Relaxed structures from a DFT study of N on O's site near the interface of amorphous HfO2 on amorphous InGaZn4O7

They can include metastable forms and reference structures, such as a clean host or a free molecule. Learned potentials proposed many of the starting structures, and made any amorphous part.

A periodic cell (Ga11Hf40In11NO156Zn44, net moment 1 μB), relaxed in r2SCAN:
263
Lattice="11 0 0 0 11 0 0 0 26.5684" pbc="T T T"
O 4.37 8.607 0.159
O 0 7.166 0.557
O 2.938 6.519 0.65
In 1.487 2.53 0.846
O 9.713 9.506 0.849
O 6.781 8.982 0.883
Zn 2.534 8.421 0.983
Zn 0.099 10.85 1.023
Zn 7.31 7.109 1.124
O 6.138 5.549 1.316
Zn 5.909 1.784 1.437
O 1.283 4.496 1.463
O 1.794 10.023 1.508
O 5.153 10.967 1.521
In 7.992 10.524 1.573
O 10.856 1.609 2.006
Zn 4.409 6.174 2.013
Zn 3.311 0.039 2.179
O 7.82 1.469 2.244
Zn 10.167 7.94 2.187
O 2.627 1.86 2.463
Zn 5.543 9.187 2.489
O 5.424 3.207 2.607
O 8.884 4.152 2.675
Zn 6.897 4.396 2.711
Ga 9.294 2.391 2.765
O 8.421 7.272 2.775
Zn 1.478 5.178 3.223
N 4.563 7.741 3.164
O 3.429 5.378 3.633
O 0.11 6.511 3.647
O 7.098 10.019 3.568
Zn 0.982 1.828 3.709
In 3.738 3.21 3.74
O 10.267 9.178 3.901
O 3.957 10.663 4.034
In 9.046 5.725 4.124
Zn 5.786 0.233 4.391
O 1.7 3.503 4.444
Zn 8.212 8.704 4.442
O 9.942 1.883 4.499
O 7.094 4.896 4.641
O 2.212 8.34 4.56
Ga 3.644 6.982 4.729
Zn 10.133 10.945 4.715
Ga 0.422 7.962 4.756
O 5.041 2.059 5.043
O 1.252 0.292 5.092
Ga 2.732 10.019 5.165
Zn 6.373 3.364 5.473
O 8.288 7.217 5.669
Zn 1.057 4.68 5.913
O 10.054 4.968 5.866
O 4.986 7.25 6.005
Zn 9.567 3.071 6.099
Zn 6.57 6.127 6.148
O 8.907 10.395 6.114
O 2.386 6.094 6.27
O 6.012 10.824 6.393
Ga 1.189 1.356 6.635
O 0.109 7.947 6.568
O 7.779 2.417 6.737
Zn 4.682 1.308 6.772
Zn 5.372 8.972 6.781
Ga 7.694 0.5 6.94
O 0.46 2.998 6.932
O 5.359 4.449 6.9
O 3.287 9.493 6.886
In 9.487 6.587 7.324
O 2.857 1.139 7.4
Zn 10.218 9.573 7.37
Zn 3.777 5.372 7.476
Zn 2.004 7.684 7.55
O 0.116 0.306 7.714
O 7.637 5.538 7.971
In 6.599 3.642 8.422
O 6.38 8.364 8.389
O 5.244 2.003 8.515
Ga 2.671 10.473 8.466
Zn 0.662 3.896 8.718
O 10.696 5.578 8.736
O 7.719 0.279 8.755
O 9.429 8.398 8.758
O 1.471 9.1 8.847
O 2.619 4.162 8.884
O 3.499 6.919 8.865
Zn 3.334 2.377 9.202
Ga 0.248 0.941 9.446
Zn 4.649 8.369 9.476
Zn 5.763 0.533 9.628
In 6.743 6.47 9.613
O 4.203 10.26 9.596
O 2.052 0.79 9.837
O 10.683 2.613 9.816
In 7.737 9.354 9.808
O 5.354 4.904 10.033
In 10.966 8.954 10.321
Zn 8.281 1.365 10.429
O 7.379 3.13 10.411
In 3.292 5.516 10.447
O 10.116 10.892 10.395
Ga 10.289 5.927 10.467
O 8.437 6.134 10.883
O 6.054 7.994 10.883
O 4.077 2.117 11.044
O 0.549 7.116 11.084
O 6.921 10.991 11.104
Zn 5.579 3.368 11.362
In 3.331 0.001 11.526
O 8.954 8.874 11.511
Zn 8.418 4.282 11.643
O 10.416 4.565 11.73
Zn 10.771 2.642 11.773
O 1.591 9.802 11.928
O 2.28 4.607 12.075
O 3.713 6.887 12.116
Zn 2.074 7.962 12.18
O 9.086 1.614 12.299
Zn 9.418 10.641 12.252
Zn 2.742 2.685 12.391
Zn 8.298 7.395 12.551
Ga 5.166 7.957 12.588
O 4.709 9.75 12.587
Zn 6.379 10.788 12.947
O 1.019 1.833 12.971
Zn 0.566 5.465 13.068
O 5.144 4.024 13.166
O 6.549 7.036 13.434
O 3.708 0.952 13.461
O 8.177 4.118 13.568
Zn 3.487 5.147 13.599
Zn 1.05 10.877 13.689
O 6.539 1.626 13.784
O 1.387 7.134 13.785
Ga 8.27 2.285 13.868
O 9.547 6.676 13.886
O 10.211 9.987 13.886
Zn 6.478 5.096 13.986
Zn 10.743 8.136 14.332
O 7.163 9.599 14.289
O 2.95 3.226 14.391
O 10.933 4.283 14.636
Zn 4.077 10.277 14.6
Hf 4.802 2.251 14.672
O 4.517 8.224 14.727
O 2.183 9.74 14.886
Hf 1.135 2.705 14.979
O 9.314 1.539 15.188
Hf 9.28 5.268 15.343
O 3.111 5.772 15.428
Hf 2.578 7.729 15.424
Hf 8.743 10.339 15.375
Hf 6.509 7.855 15.535
O 0.979 0.872 15.606
O 7.263 5.904 15.62
O 4.76 0.704 16.019
O 5.104 3.78 16.036
O 8.468 8.357 16.119
O 8.195 3.768 16.235
O 0.643 7.96 16.163
O 7.528 0.476 16.543
O 10.242 10.015 16.636
O 1.834 3.325 16.808
Hf 1.306 10.287 16.867
O 5.372 6.579 17.02
O 5.871 9.113 17.016
Hf 3.388 4.645 17.105
O 9.815 6.035 17.126
Hf 8.724 2.077 17.229
O 2.898 8.784 17.194
Hf 6.598 4.725 17.378
Hf 10.094 8.042 17.47
Hf 5.839 0.082 17.662
O 1.942 0.704 18.089
O 10.246 3.527 18.069
Hf 4.463 7.934 18.195
O 10.15 1.043 18.301
O 7.237 2.873 18.337
O 2.961 6.231 18.31
Hf 0.905 2.314 18.51
O 4.878 4.279 18.498
O 7.681 5.821 18.745
O 0.329 9.394 18.656
O 8.742 8.671 18.923
O 7.49 0.299 19.008
O 4.722 9.889 18.97
O 5.083 1.499 19.209
O 2.304 3.804 19.226
Hf 9.562 5.12 19.184
O 0.269 6.841 19.322
Hf 9.353 10.612 19.565
O 5.625 7.425 19.839
Hf 4.178 3.236 20.082
Hf 1.839 5.679 20.075
Hf 7.197 1.993 20.322
Hf 7.65 7.694 20.301
O 8.642 3.641 20.383
Hf 1.062 8.775 20.385
O 0.616 2.001 20.515
O 2.75 7.572 20.603
O 2.382 10.316 20.564
Hf 4.342 10.979 20.555
O 10.938 4.68 20.747
O 8.973 1.121 20.856
O 8.97 6.408 20.942
O 5.884 3.423 21.109
O 10.867 10.346 21.059
O 3.317 1.677 21.177
O 3.557 5.004 21.199
O 8.338 9.517 21.291
O 6.15 0.517 21.433
Hf 10.001 2.744 21.567
Hf 4.673 7.38 21.671
Hf 1.569 0.726 21.832
O 4.694 9.446 21.886
O 10.942 7.99 22.082
O 6.695 7.985 22.169
O 1.397 5.959 22.329
Hf 10.213 5.894 22.464
O 7.828 2.535 22.67
O 5.715 5.886 22.652
Hf 6.558 10.04 22.726
Hf 9.855 9.88 22.842
O 1.701 3.26 22.941
O 10.827 1.147 22.955
Hf 6.519 4.07 22.978
O 1.65 9.719 23.008
Hf 2.933 4.67 23.14
O 10.277 3.942 23.205
O 8.26 5.487 23.437
O 3.551 7.335 23.373
Hf 1.512 7.719 23.492
O 4.602 3.473 23.626
O 8.254 10.888 23.563
O 2.365 1.01 23.766
O 8.81 8.28 23.801
Hf 7.11 7.073 24.1
O 5.697 0.575 24.229
Hf 0.512 2.488 24.486
O 10.945 6.722 24.5
O 5.986 8.853 24.516
Hf 7.736 1.513 24.656
O 10.775 9.668 24.722
Hf 4.053 1.882 24.856
Zn 9.109 4.152 24.902
O 2.474 5.699 24.862
O 7.155 3.578 24.977
Hf 1.815 10.467 24.973
O 9.52 2.104 25.108
O 5.607 6.087 25.256
O 2.128 8.439 25.338
Hf 3.961 7.16 25.438
O 2.381 2.934 25.568
O 10.959 4.125 25.73
Hf 9.83 8.111 25.658
O 3.631 0.021 25.771
O 8.185 6.991 25.923
O 0.794 0.91 26.023
Hf 5.54 10.178 26.07
O 7.261 0.387 26.304
Zn 5.9 4.38 26.31
O 5.093 2.584 26.386
Hf 1.083 5.646 26.393

A periodic cell (Ga11Hf40In11NO156Zn44, net moment 1 μB), relaxed in r2SCAN:
263
Lattice="11 0 0 0 11 0 0 0 26.5684" pbc="T T T"
O 4.306 8.583 0.327
O 3.126 6.196 0.475
O 0.045 7.13 0.566
In 1.454 2.604 0.829
O 9.714 9.468 0.904
O 6.676 8.947 1.002
Zn 0.042 10.888 1.018
Zn 7.269 7.081 1.147
O 1.816 10.04 1.114
Zn 6.046 1.782 1.327
O 5.132 0.053 1.444
O 1.255 4.556 1.443
O 6.076 5.537 1.371
Zn 2.59 8.314 1.413
In 7.993 10.449 1.608
Zn 3.257 0.109 1.916
O 10.874 1.648 2.007
Zn 4.273 5.918 2.033
O 7.899 1.404 2.238
Zn 10.145 7.895 2.191
O 2.626 1.873 2.437
Zn 5.414 9.359 2.493
O 8.861 4.177 2.634
Ga 9.306 2.429 2.732
O 5.562 2.994 2.696
Zn 6.853 4.377 2.751
O 8.369 7.301 2.79
Zn 1.498 5.548 3.034
N 2.783 7.145 2.961
O 7.013 10.005 3.58
Zn 0.989 2.023 3.704
In 3.777 3.206 3.685
O 10.974 6.639 3.692
O 4.058 10.309 3.761
O 4.224 5.259 3.87
O 10.234 9.291 3.91
In 8.994 5.739 4.116
O 1.734 3.792 4.215
Zn 5.768 0.321 4.356
O 9.986 1.966 4.487
Zn 8.172 8.734 4.467
Zn 10.125 0.048 4.691
O 7.133 4.795 4.679
Ga 3.464 6.843 4.775
Ga 0.333 8.073 4.807
O 1.419 0.467 5.036
O 2.11 8.456 5.016
O 4.885 1.985 5.095
Ga 2.824 10.126 5.112
Zn 6.239 3.325 5.477
O 5 7.487 5.596
O 8.161 7.223 5.669
Zn 0.982 4.711 5.772
O 10.01 5.008 5.849
Zn 6.399 6.156 5.927
Zn 9.511 3.129 6.082
O 8.943 10.445 6.103
O 2.388 6.042 6.244
O 6.118 10.863 6.31
Ga 1.196 1.413 6.634
O 10.974 7.894 6.604
O 7.76 2.448 6.726
Zn 5.442 9.019 6.693
Zn 4.622 1.11 6.828
O 0.453 3.061 6.844
O 3.588 9.979 6.816
Ga 7.731 0.542 6.944
O 5.363 4.565 6.881
In 9.382 6.579 7.322
Zn 10.199 9.595 7.382
O 2.798 1.335 7.522
Zn 3.702 5.255 7.534
Zn 1.814 7.544 7.576
O 0.108 0.348 7.678
O 7.682 5.479 8.061
O 6.347 8.347 8.325
In 6.607 3.646 8.391
O 5.259 2.011 8.482
Ga 2.689 10.532 8.455
Zn 0.634 3.927 8.651
O 10.735 5.645 8.7
O 1.484 9.127 8.706
O 7.72 0.289 8.757
O 3.433 6.92 8.809
O 9.4 8.425 8.767
O 2.593 4.19 8.899
Zn 3.331 2.403 9.209
Ga 0.251 0.956 9.426
Zn 4.625 8.364 9.39
Zn 5.745 0.57 9.646
In 6.738 6.458 9.614
O 4.202 10.261 9.602
O 10.709 2.637 9.782
In 7.71 9.356 9.802
O 2.03 0.744 9.88
O 5.318 4.917 10.022
In 10.992 8.977 10.281
Zn 8.256 1.369 10.436
O 7.366 3.141 10.412
Ga 10.301 5.946 10.443
O 10.129 10.896 10.372
In 3.27 5.547 10.457
O 6.037 8.009 10.83
O 8.453 6.151 10.884
O 4.078 2.114 11.025
O 0.584 7.137 11.02
O 6.903 10.994 11.102
Zn 5.569 3.384 11.348
O 8.95 8.89 11.503
In 3.329 10.98 11.528
Zn 8.431 4.292 11.625
Zn 10.787 2.649 11.747
O 10.434 4.577 11.701
O 1.58 9.783 11.913
O 2.29 4.601 12.086
O 3.715 6.902 12.096
Zn 2.065 7.955 12.189
Zn 9.446 10.64 12.239
O 9.1 1.612 12.278
Zn 2.746 2.668 12.389
Zn 8.324 7.407 12.549
Ga 5.181 7.952 12.554
O 4.718 9.739 12.596
O 1.015 1.828 12.962
Zn 6.389 10.779 12.953
Zn 0.57 5.437 13.075
O 5.149 4.015 13.165
O 3.715 0.942 13.446
O 6.56 7.035 13.403
O 8.192 4.109 13.55
Zn 3.489 5.112 13.62
Zn 1.053 10.867 13.69
O 6.554 1.616 13.786
O 1.39 7.106 13.781
Ga 8.285 2.277 13.854
O 9.56 6.668 13.881
O 10.219 9.974 13.88
Zn 6.493 5.094 13.957
Zn 10.757 8.125 14.339
O 7.17 9.587 14.293
O 2.952 3.201 14.391
O 10.933 4.264 14.632
Zn 4.087 10.258 14.6
Hf 4.811 2.232 14.672
O 4.529 8.2 14.732
O 2.192 9.715 14.871
Hf 1.137 2.685 14.984
O 9.326 1.525 15.175
Hf 9.283 5.26 15.337
O 3.113 5.747 15.44
Hf 2.593 7.706 15.421
Hf 8.755 10.32 15.377
Hf 6.513 7.842 15.53
O 0.996 0.846 15.6
O 7.263 5.888 15.599
O 4.776 0.677 16.009
O 5.098 3.752 16.039
O 8.478 8.34 16.119
O 8.203 3.755 16.226
O 0.658 7.94 16.164
O 7.55 0.455 16.553
O 10.261 9.991 16.63
O 1.836 3.298 16.811
Hf 1.321 10.26 16.865
O 5.389 6.558 17.023
O 5.887 9.092 17.023
Hf 3.391 4.616 17.121
O 9.824 6.018 17.119
Hf 8.744 2.064 17.217
O 2.915 8.758 17.186
Hf 6.605 4.703 17.371
Hf 10.107 8.022 17.473
Hf 5.851 0.059 17.668
O 1.952 0.675 18.093
O 10.255 3.501 18.068
Hf 4.48 7.912 18.2
O 10.152 1.017 18.303
O 7.247 2.832 18.325
O 2.98 6.211 18.321
Hf 0.911 2.28 18.524
O 4.891 4.251 18.503
O 7.69 5.772 18.73
O 0.35 9.37 18.657
O 8.766 8.645 18.936
O 7.486 0.249 19.027
O 4.704 9.877 18.96
O 5.09 1.476 19.213
O 2.317 3.776 19.225
Hf 9.564 5.093 19.183
O 0.274 6.812 19.32
Hf 9.362 10.592 19.585
O 5.661 7.437 19.845
Hf 4.192 3.205 20.087
Hf 1.841 5.654 20.077
Hf 7.207 1.969 20.314
Hf 7.674 7.705 20.339
O 8.645 3.615 20.388
Hf 1.067 8.754 20.393
O 0.632 1.956 20.523
O 2.757 7.548 20.619
O 2.389 10.286 20.631
Hf 4.347 10.954 20.562
O 10.941 4.644 20.738
O 8.979 1.108 20.855
O 8.97 6.381 20.955
O 5.898 3.392 21.114
O 10.874 10.316 21.079
O 3.336 1.648 21.209
O 3.574 4.971 21.197
O 8.356 9.499 21.31
O 6.161 0.5 21.441
Hf 10.023 2.724 21.564
Hf 4.693 7.352 21.678
Hf 1.581 0.704 21.894
O 4.72 9.431 21.879
O 10.97 7.954 22.086
O 6.707 7.981 22.215
O 1.412 5.909 22.29
Hf 10.227 5.876 22.469
O 5.748 5.858 22.639
O 7.84 2.505 22.697
Hf 6.556 10.041 22.746
O 1.697 3.169 22.896
Hf 9.905 9.847 22.889
O 10.807 1.125 22.958
Hf 6.529 4.041 22.988
Hf 2.919 4.595 23.112
O 1.573 9.705 23.105
O 10.291 3.922 23.204
O 3.618 7.398 23.373
O 8.278 5.464 23.478
Hf 1.582 7.665 23.482
O 4.61 3.437 23.614
O 8.271 10.85 23.583
O 8.853 8.239 23.814
O 2.317 0.965 23.86
Hf 7.126 7.055 24.115
O 5.714 0.549 24.239
Hf 0.518 2.443 24.485
O 10.966 6.694 24.495
O 5.951 8.81 24.579
Hf 7.75 1.485 24.654
O 2.458 5.749 24.716
O 10.726 9.71 24.836
Hf 4.037 1.871 24.86
Zn 9.123 4.122 24.902
O 7.154 3.548 24.995
O 9.524 2.088 25.128
Hf 1.798 10.395 25.132
O 5.636 6.087 25.259
O 2.128 8.348 25.347
O 2.4 2.982 25.545
Hf 3.984 7.191 25.475
O 10.991 4.104 25.724
Hf 9.867 8.075 25.676
O 3.666 0.008 25.773
O 8.173 7.04 25.972
O 0.792 0.963 26.056
Hf 5.529 10.16 26.087
O 7.261 0.338 26.325
Zn 5.872 4.399 26.29
Hf 1.134 5.647 26.31
O 5.07 2.607 26.386

A periodic cell (Ga11Hf40In11NO156Zn44, charge +1), relaxed in r2SCAN:
263
Lattice="11 0 0 0 11 0 0 0 26.5684" pbc="T T T"
O 4.455 8.739 0.136
O 0.01 7.189 0.611
O 3.058 6.58 0.706
In 1.329 2.656 0.83
O 6.877 9.019 0.782
O 9.689 9.539 0.94
Zn 0.041 10.896 0.944
O 1.824 10.049 0.963
Zn 7.372 7.11 1.07
O 6.158 5.599 1.289
Zn 5.853 1.957 1.44
Zn 2.877 8.49 1.428
Zn 3.315 0.225 1.483
O 1.464 4.596 1.504
O 5.238 0.096 1.576
In 7.978 10.615 1.588
Zn 4.277 5.481 1.836
O 10.727 1.652 1.974
Zn 10.131 7.952 2.219
Zn 5.626 9.075 2.221
O 7.64 1.551 2.354
O 2.512 1.769 2.404
O 5.053 3.541 2.451
O 8.797 4.169 2.648
Zn 6.809 4.422 2.704
Ga 9.189 2.414 2.786
O 8.374 7.259 2.777
N 4.006 8.676 3.132
Zn 1.45 5.292 3.275
O 7.081 9.938 3.485
O 3.39 5.687 3.59
Zn 0.874 1.818 3.663
In 3.569 3.096 3.748
O 0.009 6.493 3.698
O 3.882 10.05 3.842
O 10.246 9.156 3.943
In 8.923 5.698 4.133
Zn 5.716 0.102 4.212
O 1.631 3.537 4.388
O 9.884 1.849 4.485
Ga 3.681 7.286 4.48
Zn 8.141 8.661 4.454
O 6.959 4.767 4.628
Zn 10.049 10.919 4.711
O 4.89 1.861 4.882
Ga 0.28 7.887 4.868
O 2.069 8.27 4.905
O 1.271 0.334 5.06
Ga 2.601 9.996 5.214
Zn 6.201 3.231 5.472
O 8.131 7.151 5.651
O 4.97 7.349 5.768
Zn 0.852 4.609 5.936
O 9.874 4.902 5.858
Zn 9.415 3.014 6.106
Zn 6.396 6.044 6.097
O 8.841 10.354 6.099
O 5.997 10.783 6.227
O 2.083 5.905 6.537
O 10.882 7.858 6.638
Zn 4.565 1.088 6.725
Ga 1.106 1.342 6.651
O 7.642 2.36 6.684
O 5.217 4.39 6.842
Zn 5.37 8.959 6.76
O 3.449 9.82 6.841
Ga 7.609 0.453 6.912
O 0.291 2.939 6.921
In 9.311 6.519 7.344
O 2.759 1.26 7.427
Zn 10.085 9.53 7.409
Zn 3.59 5.196 7.486
O 0.075 0.227 7.699
Zn 1.69 7.372 7.753
O 7.49 5.473 7.949
O 5.187 1.906 8.427
In 6.469 3.588 8.414
O 6.297 8.309 8.362
Ga 2.618 10.429 8.47
O 7.641 0.212 8.722
Zn 0.592 3.868 8.714
O 10.631 5.564 8.717
O 9.325 8.345 8.795
O 1.431 9.013 8.78
O 3.442 6.837 8.889
O 2.536 4.088 8.952
Zn 3.282 2.309 9.182
Ga 0.195 0.897 9.431
Zn 4.573 8.307 9.455
Zn 5.702 0.5 9.63
In 6.671 6.412 9.628
O 4.151 10.203 9.602
O 1.99 0.696 9.83
O 10.638 2.566 9.809
In 7.656 9.303 9.833
O 5.304 4.822 10.016
In 10.925 8.924 10.323
Zn 8.247 1.317 10.41
O 7.336 3.075 10.383
O 10.053 10.849 10.366
In 3.259 5.454 10.477
Ga 10.246 5.897 10.464
O 8.39 6.084 10.871
O 6.014 7.963 10.867
O 4.056 2.049 11.008
O 0.533 7.079 11.043
O 6.88 10.964 11.094
Zn 5.559 3.299 11.375
O 8.922 8.842 11.523
In 3.303 10.95 11.532
Zn 8.392 4.222 11.623
O 10.396 4.53 11.713
Zn 10.765 2.607 11.773
O 1.555 9.752 11.907
O 2.263 4.559 12.107
O 3.702 6.847 12.126
Zn 2.055 7.918 12.169
O 9.07 1.582 12.285
Zn 9.389 10.609 12.25
Zn 2.751 2.637 12.404
Zn 8.287 7.353 12.555
Ga 5.147 7.927 12.598
O 4.696 9.72 12.588
O 1.015 1.806 12.977
Zn 6.361 10.77 12.951
Zn 0.548 5.429 13.066
O 5.14 3.994 13.159
O 3.725 0.94 13.447
O 6.538 7.008 13.429
O 8.177 4.091 13.556
Zn 3.482 5.118 13.615
Zn 1.033 10.861 13.697
O 6.544 1.605 13.781
O 1.382 7.102 13.782
Ga 8.277 2.262 13.865
O 9.559 6.651 13.871
O 10.208 9.97 13.877
Zn 6.481 5.064 13.988
Zn 10.745 8.119 14.324
O 7.165 9.583 14.285
O 2.963 3.2 14.406
O 10.938 4.262 14.638
Zn 4.079 10.264 14.604
Hf 4.814 2.235 14.681
O 4.523 8.206 14.728
O 2.187 9.727 14.871
Hf 1.149 2.694 14.995
O 9.332 1.525 15.182
Hf 9.296 5.258 15.347
O 3.122 5.759 15.442
Hf 2.58 7.715 15.417
Hf 8.746 10.328 15.37
Hf 6.516 7.84 15.529
O 0.996 0.861 15.614
O 7.281 5.889 15.612
O 4.766 0.686 16.023
O 5.133 3.772 16.035
O 8.481 8.344 16.111
O 8.226 3.758 16.239
O 0.653 7.958 16.158
O 7.537 0.479 16.531
O 10.254 10.012 16.625
O 1.858 3.314 16.822
Hf 1.323 10.283 16.869
O 5.403 6.574 17.021
O 5.889 9.111 17.01
Hf 3.416 4.633 17.117
O 9.843 6.033 17.126
Hf 8.757 2.059 17.227
O 2.914 8.776 17.187
Hf 6.63 4.725 17.38
Hf 10.103 8.047 17.456
Hf 5.859 0.078 17.662
O 1.973 0.688 18.101
O 10.284 3.519 18.083
Hf 4.488 7.937 18.188
O 10.195 1.04 18.297
O 7.283 2.883 18.342
O 3.002 6.228 18.318
Hf 0.944 2.304 18.53
O 4.918 4.271 18.502
O 0.34 9.405 18.654
O 7.718 5.834 18.751
O 8.768 8.685 18.915
O 7.539 0.311 18.992
O 4.747 9.889 18.976
O 5.114 1.5 19.211
O 2.353 3.802 19.237
Hf 9.604 5.115 19.183
O 0.332 6.855 19.339
Hf 9.4 10.616 19.576
O 5.667 7.429 19.825
Hf 4.22 3.235 20.094
Hf 1.897 5.687 20.079
Hf 7.252 2.004 20.301
Hf 7.697 7.678 20.271
O 8.681 3.667 20.398
Hf 1.092 8.776 20.37
O 0.676 2.006 20.545
O 2.794 7.591 20.616
O 2.434 10.302 20.628
Hf 4.392 10.98 20.57
O 9.029 1.148 20.838
O 10.988 4.685 20.751
O 9.037 6.419 20.925
O 5.938 3.422 21.109
O 10.918 10.357 21.069
O 3.376 1.672 21.217
O 3.633 5.034 21.189
O 8.404 9.539 21.3
O 6.213 0.533 21.422
Hf 10.051 2.76 21.577
Hf 4.737 7.402 21.659
Hf 1.628 0.723 21.879
O 4.775 9.454 21.898
O 6.773 7.989 22.144
O 10.993 7.994 22.081
O 1.459 5.966 22.336
Hf 10.287 5.915 22.44
O 7.926 2.557 22.669
O 5.794 5.91 22.651
Hf 6.696 10.045 22.665
Hf 6.611 4.101 22.939
Hf 9.979 9.896 22.892
O 10.888 1.196 22.969
O 1.86 3.295 23
O 1.553 9.772 23.091
O 10.39 3.97 23.226
Hf 3.048 4.757 23.151
O 8.352 5.526 23.417
O 3.62 7.309 23.364
Hf 1.595 7.746 23.471
O 4.704 3.544 23.642
O 8.347 10.921 23.559
O 8.896 8.313 23.82
O 2.408 0.987 23.853
Hf 7.179 7.102 24.078
O 5.756 0.645 24.252
Hf 0.603 2.531 24.475
O 0.044 6.772 24.539
O 6.11 8.936 24.479
Hf 7.825 1.565 24.622
Hf 4.071 1.975 24.847
O 7.243 3.638 24.94
Zn 9.207 4.208 24.911
O 2.564 5.721 24.91
O 10.785 9.755 24.861
O 9.587 2.185 25.114
Hf 1.838 10.464 25.145
O 5.667 6.199 25.251
O 2.219 8.434 25.283
Hf 3.992 7.252 25.483
O 2.442 2.962 25.629
Hf 9.886 8.13 25.688
O 0.06 4.16 25.825
O 3.722 0.168 25.892
O 8.257 6.967 25.908
O 0.791 1.013 26.039
Hf 5.658 10.28 25.973
Zn 5.989 4.474 26.193
O 7.356 0.457 26.303
O 5.162 2.697 26.368
Hf 1.165 5.745 26.408
